Computed values

rev-vdW-DF2 predicts that Ca3In2Ga (Cmmm, orthorhombic) has a near-Fermi-level density of states (DOS, window half-width ≈ 0.2 eV) of 0.449 states/eV per atom.

HISS predicts that Hg2PbSSe2 (P3m1, trigonal) has an atomic volume of 30.8 Å3/atom.